We ran r²SCAN on CaBe2Ge2-type Ir2YSi2 (r2SCAN-optimized geometry) and found that its average carrier speed at the Fermi level is 5.37 ×10⁵ m/s.

When Rh3LuC in Pm-3m (r2SCAN-optimized geometry) is calculated with r2SCAN + spin-orbit coupling, the average carrier speed at the Fermi level is 4.80 ×10⁵ m/s.

When Pt3La7 in P63mc (r2SCAN-optimized geometry) is calculated with r2SCAN + spin-orbit coupling, the average carrier speed at the Fermi level is 1.82 ×10⁵ m/s.

We ran r2SCAN + spin-orbit coupling on Ni3Lu2Si5 in Ibam (structure optimized with r2SCAN, axes chosen so that b > a > c) and found that its average carrier speed at the Fermi level is 5.44 ×10⁵ m/s.

When IrYSi3 in I4mm (r2SCAN-optimized geometry) is calculated with r2SCAN + spin-orbit coupling, the average carrier speed at the Fermi level is 7.00 ×10⁵ m/s.

When Hg11K3 in Immm (crystal structure from r²SCAN, cell edges a, b, c in order of increasing length) is calculated with PBEsol, the average carrier speed at the Fermi level is 6.42 ×10⁵ m/s.

When Pt3Ge2 in Cmcm (r2SCAN structure, axes a < c < b) is calculated with r2SCAN + spin-orbit coupling, the average carrier speed at the Fermi level is 6.75 ×10⁵ m/s.

We ran LAK on CuCa in P21/m (r2SCAN-optimized geometry with lattice parameters b < a < c) and found that its average carrier speed at the Fermi level is 5.64 ×10⁵ m/s.

We ran r2SCAN + spin-orbit coupling on La5Ru2 in C2/c (r2SCAN structure, axes b < c < a) and found that its average carrier speed at the Fermi level is 2.21 ×10⁵ m/s.

We ran PBEsol on In2Rh3S2 in R-3m (r2SCAN-optimized geometry) and found that its average carrier speed at the Fermi level is 3.55 ×10⁵ m/s.

We ran PBEsol on Ti4P3 in I-43d (r2SCAN-optimized geometry) and found that its average carrier speed at the Fermi level is 2.93 ×10⁵ m/s.

We ran LAK on Pd2SrSi2 in I4/mmm (r2SCAN-optimized geometry) and found that its average carrier speed at the Fermi level is 6.52 ×10⁵ m/s.

When skutterudite NiP3 (r2SCAN-optimized geometry) is calculated with r²SCAN, the average carrier speed at the Fermi level is 3.12 ×10⁵ m/s.

We ran LAK on Ni2HfSb in P63/mmc (r2SCAN structure) and found that its average carrier speed at the Fermi level is 3.50 ×10⁵ m/s.

We ran r2SCAN + spin-orbit coupling on PdBi in P21/c (r2SCAN structure, axes a < c < b) and found that its average carrier speed at the Fermi level is 5.61 ×10⁵ m/s.

We ran r2SCAN + spin-orbit coupling on Bi4Pt3La3 in I-43d (r2SCAN-optimized geometry) (remark: without dispersion, so weakly bound layers or chains may lie too far apart) and found that its average carrier speed at the Fermi level is 1.37 ×10⁵ m/s.

We ran HSE06 on MoSi2-type ZnTi2 (r2SCAN-optimized geometry) and found that its average carrier speed at the Fermi level is 4.35 ×10⁵ m/s.

We ran LAK on PdPb2 in I4/mcm (r2SCAN structure) and found that its average carrier speed at the Fermi level is 8.54 ×10⁵ m/s.

We ran r²SCAN on Al2Mo3C in P4132 (r2SCAN-optimized geometry) and found that its average carrier speed at the Fermi level is 2.24 ×10⁵ m/s.

We ran r²SCAN on D022-Ga3Ti (r2SCAN-optimized geometry) and found that its average carrier speed at the Fermi level is 6.80 ×10⁵ m/s.

When D022 Ga3Hf (r2SCAN-optimized geometry) is calculated with r²SCAN, the average carrier speed at the Fermi level is 9.44 ×10⁵ m/s.

When B2 RuTi (r2SCAN-optimized geometry) is calculated with r²SCAN, the average carrier speed at the Fermi level is 7.49 ×10⁵ m/s.

When Al5Mo in P6322 (r2SCAN-optimized geometry) is calculated with r²SCAN, the average carrier speed at the Fermi level is 7.45 ×10⁵ m/s.

When Sn2Mo in P6222 (r2SCAN-optimized geometry) is calculated with HSE06, the average carrier speed at the Fermi level is 4.68 ×10⁵ m/s.

When Ga7Cs in R-3m (r2SCAN-optimized geometry) is calculated with LAK, the average carrier speed at the Fermi level is 6.04 ×10⁵ m/s.

We ran r2SCAN + spin-orbit coupling on Ga3Nb5 in I4/mcm (r2SCAN-optimized geometry) and found that its average carrier speed at the Fermi level is 3.38 ×10⁵ m/s.

We ran r²SCAN on Ba2N in R-3m (r2SCAN-optimized geometry) (remark: without dispersion, so weakly bound layers or chains may lie too far apart) and found that its average carrier speed at the Fermi level is 3.64 ×10⁵ m/s.

We ran r²SCAN on L12 ZnPt3 (r2SCAN-optimized geometry) and found that its average carrier speed at the Fermi level is 5.94 ×10⁵ m/s.

When Zn2CaSi2 in I4/mmm (r2SCAN-optimized geometry) is calculated with HSE06, the average carrier speed at the Fermi level is 9.65 ×10⁵ m/s.

We ran LAK on L12 ZrAl3 (r2SCAN-optimized geometry) and found that its average carrier speed at the Fermi level is 9.36 ×10⁵ m/s.

We ran r²SCAN on Pt2Ba in Fd-3m (r2SCAN-optimized geometry) and found that its average carrier speed at the Fermi level is 4.74 ×10⁵ m/s.

When Sc4Ru7Ge6 in Im-3m (r2SCAN structure) is calculated with PBEsol, the average carrier speed at the Fermi level is 2.29 ×10⁵ m/s.